Simulation summary

Crystal	Space group	System	Method	Result
Zr4Pd3PtGe4	Pm, monoclinic	-	WC	average DOS within approximately ±0.4 eV of the Fermi level 0.312 states/eV per atom
La3Bi2Te	Immm, orthorhombic	(010)-oriented surface, slab thickness = 9.8 Å	DFT-LDA	calculated energy band gap 0.00 eV